Calculated properties

According to DFT-r2SCAN, the C-H pair (C_As–H_i) in zinc-blende aluminum arsenide (charge 0, C3v symmetry, local vibrational mode: the highest of 9, mainly a stretch of C-H) has an anharmonic fundamental frequency in the independent-mode approximation of 2545 cm^-1, an anharmonic wavenumber of the first overtone of 4953 cm^-1, an anharmonic fundamental frequency with H replaced by D of 1892 cm^-1, an anharmonic H/D frequency ratio of 1.346 and a (ν_anh − ν_harm)/ν_harm of -5.4 %.